Simulation summary

Compound	Space group	System	Method	Surface energy averaged over both terminations [J/m²]	Mean tensile surface stress τ (in-plane average) [N/m]
YNi4B	#191	(0001) surface plane, outermost layer YNi2, subsurface 3 Ni and, on the other side, outermost layer 3 Ni, subsurface YB2	DFT-r2SCAN	2.04	1.4
antiperovskite Mn3AgN	Pm-3m	(110) surface, ending in MnAgN over 2 Mn and, on the other side, ending in 2 Mn over MnAgN	DFT-r2SCAN	1.75	0.8
BaAg2GeSeS3	#1	(1-11) surface plane, outermost layer 2 S, subsurface BaAg2Ge and, on the other side, outermost layer SeS, subsurface BaAg2Ge	r2SCAN+rVV10	0.52	1.3
Ca4AuSn3	#123	(001) surface plane, outermost layer a half layer of Ca, subsurface Au and, on the other side, outermost layer a half layer of Ca, subsurface Sn, Ca and Sn	DFT-r2SCAN	1.02	1.0
LaCu7O12	Im-3	(100) surface, ending in half a plane of O over 2 O and 4 Cu and, on the other side, ending in half a plane of O over LaCu3O4	DFT-r2SCAN	1.44	1.5
SrRu2SiP	I4mm	(101) surface, ending in P over Ru and, on the other side, ending in Si over Ru	DFT-r2SCAN	1.72	0.9
Sc3Rh4Cu	#166	(0001) surface plane, outermost layer a half layer of Rh, subsurface Sc	DFT-r2SCAN	2.05	2.7
Ti3NbN4	#221	(210) surface plane, outermost layer NbN (out of TiNbN2), subsurface Ti2N2 and, on the other side, outermost layer TiN (out of TiNbN2), subsurface Ti2N2	DFT-r2SCAN	2.24	2.2